{"formula": "β-Ga2O3", "sg": "C2/m", "case": "Ir atom occupying a Ga lattice site, charge +2, spin 1, on the Ga site with 6 O at a mean 2.00 Å, about Cs symmetry", "xc": "r2SCAN on HSE06 geometries", "net spin on all the Ga atoms [electrons]": 0.02, "net spin on all the Ir atoms [electrons]": 1.11, "net spin on all the O atoms [electrons]": 0.87}
{"formula": "GaN", "case": "Rh atom occupying a Ga lattice site, charge +1, spin 1/2, about C1 symmetry", "xc": "r2SCAN on HSE06 geometries", "net spin on all the Ga atoms [electrons]": 0.04, "net spin on all the N atoms [electrons]": 0.40, "net spin on all the Rh atoms [electrons]": 0.55}